the second activated complex formed as HCl splits the zinc–sulfur bond of Zn(OH)(H<sub>2</sub>O)<sub>2</sub>-SH (a cluster mimicking ZnS) in aqueous solution (3 further explicit waters, etchant at 1 mol/L, its parts already together, a path on which the metal first binds the new group; at this point: Zn-S breaks) was studied in ωB97M-V/SMD//B3LYP-D4, where its Wiberg index of the scissile Zn–S bond to the leaving group equals 0.07, its charge of the central Zn in Knizia's intrinsic atomic orbital scheme equals 1.50 e and its IAO charge on the leaving S equals -0.85 e.